Crystal & System & Theory & Remark & Result \\
\hline
reaction AlH(CH3)2* → AlH(CH3)* + CH3* on Al-terminated RuAl(100) precovered with 1.9 chd per nm² & 1.61 nm² cell, chd: 1,3-cyclohexadiene & RPBE//rev-vdW-DF2 & - & intrinsic activation energy of the surface step, from the adsorbed reactant 0.90 eV; E$_a$ of the reverse step, with the products adsorbed apart as the reference 0.75 eV; TS energy vs. gas-phase reactant -0.12 eV \\
O abstraction from HCOOH* forming CHOH* and O* on Mo(321) functionalized with 1.8 acac per nm² & 1.67 nm² cell, acac: acetylacetonate & optB88-vdW//rev-vdW-DF2 & the same calculation in rev-vdW-DF2 missed its lab check on clean surfaces' barriers; the layer has a lower arrangement that the search missed & intrinsic activation energy of the surface step, from the adsorbed reactant 0.66 eV; E$_a$ of the reverse step, with the products adsorbed apart as the reference 1.83 eV \\
the reaction Ni(dmap)2* → Ni(CH3N(CH3)CH2C(CH3)O)(dmap)* + H* on Ni/Si-terminated NiSi(111) precovered with 1.3 dmap per nm² & 1.54 nm² cell, dmap: 1-dimethylamino-2-propoxide & r2SCAN+rVV10//rev-vdW-DF2 & the same calculation in rev-vdW-DF2 missed its lab check on clean surfaces' barriers; the barrier may be far too high, as the path may not begin at the reactant's lowest pose & intrinsic activation energy of the surface step, from the adsorbed reactant 2.21 eV; TS energy vs. gas-phase reactant -2.29 eV \\